Simulation summary

Within HSE, the cubic TiAu$_2$Al (110) surface (space group Fm$\bar{3}$m) (film thickness 4.5 Å) is found to have a computed band-gap energy of 0.0 eV.
Within r2SCAN+SOC, substitutional Mo on the Ti site (Mo$_{\mathrm{Ti}}$) in hexagonal Ti$_3$Ir$_2$In$_3$ (space group P$\bar{6}$2m) (substitution level 1/9) (remark: doubtful: it includes the strain energy of another functional's geometry) is found to have a substitutional energy of 1.8 eV.